First-principles data

O interstitial near the amorphous HfO2/amorphous In2O3 interface, 0.0 Å into the amorphous HfO2 from interface 1, bonded to 1 Hf + 2 O at charge +2, bonded to 2 Hf + 1 In at charge -2 by r2SCAN (remark: one site in one model; not converged with the cell's size; the same calculation in HSE06 missed its lab check) → defect level (+2/+1) above E_V of a-In2O3 0.10 eV